Task: estimate the PBEsol result for P at the Se position in AgAl₃As₂Se₂ (P4̄m2) (1 out of 8) (remark: doubtful).
Answer: net spin moment of the cell 0.205 μB and largest spin moment on one atom 0.042 μB

Task: estimate the r2SCAN+D3(BJ) result for vanadium at the Ti position in TiGeSe₆ (P1̄) (1 out of 4).
Answer: net spin moment of the cell 1 μB and largest spin moment on one atom 1.217 μB

Task: estimate the r2SCAN result for a neutral Fe vacancy (site 2 of 3) in Li₄NbFe₃O₁₂ (P2) (40-atom supercell) (remark: not the ground state).
Answer: net spin moment of the cell 20 μB and largest spin moment on one atom 2.262 μB

Q: What does N12 give for K at the Sr position in Sr₂CuSi₂O₇ (P4̄2₁m) (1 out of 8)?
A: The net spin moment of the cell is 4.954 μB and the largest spin moment on one atom is 0.666 μB.